Simulation summary

With PBEsol, we obtain for BeZnS2 (P3m1) (remark: doubtful) an extraordinary minus ordinary refractive index of 0.064.
Calculations on cubic CsPbBr3 (Pm-3m) with PBEsol yield an extraordinary minus ordinary refractive index of 0.000.
Calculations on rhombohedral BaTiO3 (R3m) with PBE (remark: doubtful) yield an extraordinary minus ordinary refractive index of -0.146. Measurements on BaTiO3 (tetragonal, P4mm) find a size of the birefringence of 0.055 (single crystal, at 589 nm, 298 K).
With PBEsol, we obtain for SrTiO3 (P4mm) (fixed BaTiO3 cell) (remark: doubtful) an extraordinary minus ordinary refractive index of -0.164. Experimentally, unstrained SrTiO3 (phase not stated) has a size of the birefringence of 0.001 (single crystal, 99% 18O-substituted, ferroelectric, approximate low-temperature maximum, zero field, rotating analyzer).
With LDA, we obtain for zinc-blende ZnTe an extraordinary minus ordinary refractive index of 0.000.
With PBEsol, we obtain for zinc-blende AgI (input structure in space group I-4m2) an extraordinary minus ordinary refractive index of 0.000. In experiments on AgI (iodyrite, P63mc), the size of the birefringence is 0.01 (single crystal, at 589 nm).
Calculations on zinc-blende CdS (F-43m) with PBE yield an extraordinary minus ordinary refractive index of 0.000. Experimentally, CdS (P63mc) has a size of the birefringence of 0.018 (single crystal, at 650 nm).
Calculations on CaTiO3 (P4mm) with PBEsol (remark: doubtful) yield an extraordinary minus ordinary refractive index of -0.131. Measurements on CaTiO3 (perovskite, orthorhombic, Pnma) find a size of the birefringence of 0.002 (single crystal, at 589 nm).
Calculations on Y2InN3 (P-3m1) with PBE (remark: doubtful) yield an extraordinary minus ordinary refractive index of -0.067.
With PBE, we obtain for BaSb2O6 (P-31m) (remark: doubtful) an extraordinary minus ordinary refractive index of -0.159.